We ran ωB97X-D3(BJ) on gaseous BaCl2 (name: barium dichloride) and found that its Hirshfeld charge on the Ba atom is 0.95 e and its Hirshfeld charge on each Cl atom is -0.48 e.

We ran ωB97X-D3(BJ) on gaseous BaF (name: barium monofluoride) and found that its Hirshfeld charge on the Ba atom is 0.47 e, its Hirshfeld charge on the F atom is -0.47 e, its Hirshfeld spin population on the Ba atom is 0.99 and its Hirshfeld spin population on the F atom is 0.01.

We ran ωB97X-D3(BJ) on gaseous BaCl2⁻ (doublet, anion of: barium dichloride) and found that its Hirshfeld charge on the Ba atom is 0.07 e, its Hirshfeld charge on each Cl atom is -0.54 e, its Hirshfeld spin population on the Ba atom is 0.98 and its Hirshfeld spin population on each Cl atom is 0.01.

We ran ωB97X-D3(BJ) on gaseous BaH (name: barium monohydride) and found that its Hirshfeld charge on the Ba atom is 0.37 e, its Hirshfeld charge on the H atom is -0.37 e, its Hirshfeld spin population on the Ba atom is 0.98 and its Hirshfeld spin population on the H atom is 0.02.